Calculated properties

[r2SCAN+rVV10] amorphous-phase SnO2, one Ne atom, at one cell's bottleneck, in a ring of 4 Sn and 4 O atoms, centred 0.65 Å from the nearest atom of the undisturbed glass, closest contact Ne to O 2.18 Å (remark: not checked against measurements; a learned potential made the glass; bonds of the glass change): barrier to permeation (highest point of the easiest path through the glass, relative to the free gas) = 3.15 eV, barrier to diffusion (highest point of the easiest path through the glass, relative to the lowest site) = 2.49 eV, zero-point correction to the barrier to permeation = 0.04 eV
[rev-vdW-DF2 on r2SCAN+rVV10 geometries] amorphous-phase LaAlO3, one Kr atom, bottleneck of one cell, d(center–nearest atom) = 1.81 Å in the unperturbed host, guest–host d_min = 2.56 Å for Kr···O (remark: not checked against measurements; a learned potential made the glass; bonds of the glass change; what the saddle joins is unconfirmed; the barrier is only a lower bound for its path; a lower path may be missing): barrier to permeation (highest point of the easiest path through the glass, relative to the free gas) = 3.45 eV, barrier to diffusion (highest point of the easiest path through the glass, relative to the lowest site) = 2.27 eV
[rev-vdW-DF2 on r2SCAN+rVV10 geometries] amorphous-phase TiO2, one N2 molecule, at one cell's bottleneck, in a ring of 6 Ti and 6 O atoms, centred 1.52 Å from the nearest atom of the undisturbed glass, closest contact N to Ti 2.09 Å (remark: not checked against measurements; a learned potential made the glass; bonds of the glass change; one of the path's saddles is unconfirmed, so the barrier may be too low; a lower path may be missing): barrier to permeation (highest point of the easiest path through the glass, relative to the free gas) = 3.92 eV, barrier to diffusion (highest point of the easiest path through the glass, relative to the lowest site) = 2.62 eV
[PBE0-D3(BJ) on r2SCAN+rVV10 geometries] amorphous-phase MgSiO3, one Ne atom (remark: not checked against measurements; a learned potential made the glass; in some cells counted from a lower form of the glass): barrier to permeation (highest point of the easiest path through the glass, relative to the free gas, median over 5 cells) = 1.72 eV, barrier to diffusion (highest point of the easiest path through the glass, relative to the lowest site, median over 5 cells) = 1.50 eV
[r2SCAN+rVV10] amorphous SiO2 of ordinary density, built by bond switching, one NO molecule, at one cell's bottleneck, in a ring of 7 Si and 7 O atoms, centred 2.37 Å from the nearest atom of the undisturbed glass, closest contact N to O 2.50 Å (remark: not checked against measurements; the glass is a bond-switching model; the search can miss sites where the gas takes an electron or reacts; one of the path's saddles is unconfirmed, so the barrier may be too low): barrier to permeation (highest point of the easiest path through the glass, relative to the free gas) = 0.27 eV, barrier to diffusion (highest point of the easiest path through the glass, relative to the lowest site) = 0.65 eV, zero-point correction to the barrier to permeation = 0.05 eV
[r2SCAN+rVV10] amorphous Si40O70 cell representing SiOₓ at x = 1.75, one NH3 molecule, at one cell's bottleneck, in a ring of 10 Si and 9 O atoms, centred 1.86 Å from the nearest atom of the undisturbed glass, closest contact H to O 2.09 Å (remark: not checked against measurements; the glass is a bond-switching model; a lower path may be missing): barrier to permeation (highest point of the easiest path through the glass, relative to the free gas) = 0.49 eV, barrier to diffusion (highest point of the easiest path through the glass, relative to the lowest site) = 1.23 eV, zero-point correction to the barrier to permeation = 0.13 eV
[rev-vdW-DF2 on r2SCAN+rVV10 geometries] amorphous Al3O3N, one N2 molecule, at one cell's bottleneck, in a ring of 5 Al, 1 N and 4 O atoms, centred 0.92 Å from the nearest atom of the undisturbed glass, closest contact N to O 2.19 Å (remark: not checked against measurements; a learned potential made the glass; bonds of the glass change; for the intact gas, which may also react with the glass; the gas is partly an ion, which semilocal DFT favours; one of the path's saddles is unconfirmed, so the barrier may be too low): barrier to permeation (highest point of the easiest path through the glass, relative to the free gas) = 4.05 eV, barrier to diffusion (highest point of the easiest path through the glass, relative to the lowest site) = 2.34 eV
[r2SCAN+rVV10] amorphous-phase La2Si2O7, one He atom, at one cell's bottleneck, in a ring of 3 La, 2 Si and 5 O atoms, centred 1.85 Å from the nearest atom of the undisturbed glass, closest contact He to O 2.20 Å (remark: not checked against measurements; a learned potential made the glass): barrier to permeation (highest point of the easiest path through the glass, relative to the free gas) = 0.58 eV, barrier to diffusion (highest point of the easiest path through the glass, relative to the lowest site) = 0.56 eV, zero-point correction to the barrier to permeation = 0.06 eV